DFT results

Q: What does vdW-DF-C09 give for Zr2IrRh3 (R-3m, no. 166) (remark: doubtful: it includes the strain energy of another functional's geometry)?
A: The ΔE_f is -0.6 eV/atom.

Q: What does PBEsol give for Mo3CAs (Cmcm)?
A: The volume is 13 Å³/atom.

Q: What does r2SCAN give for Y2FeNiGe4 (Amm2, no. 38)?
A: The near-Fermi-level density of states (DOS, window half-width ≈ 0.2 eV) is 0.562 states/eV per atom, the G_VRH is 34.60 GPa, the isotropic Young's modulus in the Voigt–Reuss–Hill (VRH) scheme is 93.98 GPa, the VRH Poisson's ratio is 0.358, the polycrystalline longitudinal sound velocity is 4.786 km s⁻¹ and the polycrystalline transverse sound velocity is 2.250 km s⁻¹.

Task: estimate the MACE-MPA-0 (machine-learned potential) result for ScHfFeGe2 (C2/m, no. 12).
Answer: lowest optical phonon frequency at Γ (imaginary shown as negative) 62.95 cm-1